First-principles data

MgGa2S4 [#111] was studied in DFT-r2SCAN, where its VB1–VB2 splitting equals 0.00 eV. Within DFT-r2SCAN, LiCoPtS4 [Imma] is found to have a VB1–VB2 splitting of 0.00 eV. Within r2SCAN+rVV10, C13H13F2IN2 [#2] is found to have a VB1–VB2 splitting of 0.08 eV. TlTiSbO6 [#149] was studied in DFT-r2SCAN, where its VB1–VB2 splitting equals 0.04 eV. Within r2SCAN+rVV10, PdP4F12 [#217] is found to have a VB1–VB2 splitting of 0.00 eV. Ga3O3N [#166] was studied in DFT-r2SCAN, where its VB1–VB2 splitting equals 0.00 eV. Within DFT-r2SCAN, Cs2Sn(PO4)2 [P-3] is found to have a VB1–VB2 splitting of 0.00 eV. C18H48GeSi4 [R3] was studied in r2SCAN+rVV10, where its VB1–VB2 splitting equals 0.00 eV.